Computed values

According to GGA-PBE, Ag2PtCl6 (P-31m, No. 162) has a net moment of 0.0 μB per atom.
At the r²SCAN level, CaAu4In (Cmmm, No. 65) shows a net moment of 0.0 μB per atom.
At the r²SCAN+rVV10 level, La3Au3Bi4 (I-43d) shows a net moment of 0.0 μB per atom.
At the r²SCAN+rVV10 level, FeMoBr6 (Cc, No. 9) shows a net moment of 0.2 μB per atom.